Simulation summary

Within r²SCAN, CeAgPa2O8 (space group F222, No. 22) is found to have an electron mass (along a) of 4.8 m_e, an electron mass (along b) of 9.0 m_e and an electron mass (along c) of 12 m_e.
Cu5Ag (space group Cmmm, No. 65) was studied in r²SCAN, where its nearest neighbours (Cu–Cu) equals 2.51 Å and its nearest neighbours (Cu–Ag) equals 2.61 Å.
Rh5GaAl4 (space group P4/mmm, No. 123) was studied in r²SCAN, where its permittivity at 633 nm (ε1) equals 1.6 and its permittivity at 633 nm (ε2) equals 14.
Within r2SCAN+U, Na2Co3Cl8 (space group R-3m) is found to have a net moment of 0.00 μB/atom.
Within r²SCAN, Ti6MoFe5 (space group Cmmm) is found to have a net moment of 0.22 μB/atom.
C5H16CdCl2O9P2 (space group P-1, No. 2) was studied in r2SCAN+rVV10, where its hole mass (at 14° from the normal to the ab plane) equals 8.5 m_e, its hole mass (at 23° from a) equals 32 m_e and its hole mass (at 21° from [1−10]) equals 46 m_e.
Cs6BrCl5 (space group C2/m, No. 12) was studied in r2SCAN+rVV10, where its volume equals 42.4 Å³/atom.
CrMnP (space group P-62m, No. 189) was studied in r²SCAN, where its reflectance (450 nm) equals 42 %, its reflectance (550 nm) equals 45 %, its reflectance (633 nm) equals 51 % and its reflectance (650 nm) equals 50 %.